tetragonal HoBi2O4I in P4/mmm (temperature: 300 K) was studied in r2SCAN, where its κ_L along a in a single 100 nm grain equals 5.8 W/(m K), its phonon thermal conductivity in the b direction inside one 100 nm grain equals 5.8 W/(m K) and its c-axis lattice thermal conductivity of a single 100 nm grain equals 0.81 W/(m K).
Within r2SCAN, monoclinic Sr2AgBiO6 (strontium silver bismuth oxide) in P21/c (temperature: 300 K) is found to have a κ_L along a in a single 100 nm grain of 3.5 W/(m K), a phonon thermal conductivity in the b direction inside one 100 nm grain of 3.3 W/(m K) and a c-axis lattice thermal conductivity of a single 100 nm grain of 2.7 W/(m K).
trigonal AlGeO3 in P-31m (temperature: 600 K) was studied in r2SCAN, where its κ_L along a in a single 100 nm grain equals 12 W/(m K), its phonon thermal conductivity in the b direction inside one 100 nm grain equals 12 W/(m K) and its c-axis lattice thermal conductivity of a single 100 nm grain equals 5.1 W/(m K).
mazorite (barium phosphate) (temperature: 300 K) was studied in r2SCAN, where its κ_L along a in a single 100 nm grain equals 1.4 W/(m K), its phonon thermal conductivity in the b direction inside one 100 nm grain equals 1.4 W/(m K) and its c-axis lattice thermal conductivity of a single 100 nm grain equals 1.7 W/(m K).
Within r2SCAN, monoclinic EuSbO4 in P21/c (temperature: 600 K) is found to have a κ_L along a in a single 100 nm grain of 1.6 W/(m K), a phonon thermal conductivity in the b direction inside one 100 nm grain of 2.6 W/(m K) and a c-axis lattice thermal conductivity of a single 100 nm grain of 2.7 W/(m K).
tetragonal BaZrN2 (barium zirconium nitride) in P4/nmm (temperature: 600 K) was studied in r2SCAN, where its κ_L along a in a single 100 nm grain equals 2.6 W/(m K), its phonon thermal conductivity in the b direction inside one 100 nm grain equals 2.6 W/(m K) and its c-axis lattice thermal conductivity of a single 100 nm grain equals 1.5 W/(m K).
rhombohedral Li3SrMnN3 (lithium strontium manganese nitride) in R-3 (temperature: 600 K) was studied in r2SCAN, where its κ_L along a in a single 100 nm grain equals 2.1 W/(m K), its phonon thermal conductivity in the b direction inside one 100 nm grain equals 2.1 W/(m K) and its c-axis lattice thermal conductivity of a single 100 nm grain equals 1.6 W/(m K).
Within r2SCAN+rVV10, tetragonal AgCu2TaSe4 (silver copper tantalum selenide) in P-42m (temperature: 600 K) is found to have a κ_L along a in a single 100 nm grain of 1.3 W/(m K), a phonon thermal conductivity in the b direction inside one 100 nm grain of 1.3 W/(m K) and a c-axis lattice thermal conductivity of a single 100 nm grain of 0.85 W/(m K).
trigonal SrIr2P2 (strontium iridium phosphide) in P3221 (temperature: 600 K) was studied in r2SCAN, where its κ_L along a in a single 100 nm grain equals 1.8 W/(m K), its phonon thermal conductivity in the b direction inside one 100 nm grain equals 1.8 W/(m K) and its c-axis lattice thermal conductivity of a single 100 nm grain equals 3.3 W/(m K).
Within r2SCAN+U, trigonal YFeTeO6 in P-31c (temperature: 600 K) is found to have a κ_L along a in a single 100 nm grain of 3.8 W/(m K), a phonon thermal conductivity in the b direction inside one 100 nm grain of 3.8 W/(m K) and a c-axis lattice thermal conductivity of a single 100 nm grain of 3.2 W/(m K).
monoclinic Ti3V2O9 (titanium vanadium oxide) in C2/c (temperature: 300 K) was studied in r2SCAN+U, where its κ_L along a in a single 100 nm grain equals 4.3 W/(m K), its phonon thermal conductivity in the b direction inside one 100 nm grain equals 4.7 W/(m K) and its c-axis lattice thermal conductivity of a single 100 nm grain equals 5.0 W/(m K).
Within r2SCAN, double perovskite Sr2EuRuO6 (temperature: 600 K) is found to have a κ_L along a in a single 100 nm grain of 1.5 W/(m K), a phonon thermal conductivity in the b direction inside one 100 nm grain of 1.5 W/(m K) and a c-axis lattice thermal conductivity of a single 100 nm grain of 1.6 W/(m K).
Within r2SCAN+U, Sr2FeTaO6 in P21/c (at 300 K) is found to have a κ_L along a in a single 100 nm grain of 3.1 W/(m K), a phonon thermal conductivity in the b direction inside one 100 nm grain of 3.1 W/(m K) and a c-axis lattice thermal conductivity of a single 100 nm grain of 2.8 W/(m K).
Within r2SCAN+U, rhombohedral nickel carbonate (NiCO3) in R-3c (temperature: 300 K) is found to have a κ_L along a in a single 100 nm grain of 10 W/(m K), a phonon thermal conductivity in the b direction inside one 100 nm grain of 10 W/(m K) and a c-axis lattice thermal conductivity of a single 100 nm grain of 9.8 W/(m K).
orthorhombic Al5As3S3 in Pmm2 (temperature: 600 K) was studied in r2SCAN, where its κ_L along a in a single 100 nm grain equals 8.3 W/(m K), its phonon thermal conductivity in the b direction inside one 100 nm grain equals 2.8 W/(m K) and its c-axis lattice thermal conductivity of a single 100 nm grain equals 4.2 W/(m K).
trigonal InGaIrO6 (indium gallium iridium oxide) in P-31c (temperature: 600 K) was studied in r2SCAN, where its κ_L along a in a single 100 nm grain equals 3.6 W/(m K), its phonon thermal conductivity in the b direction inside one 100 nm grain equals 3.6 W/(m K) and its c-axis lattice thermal conductivity of a single 100 nm grain equals 3.1 W/(m K).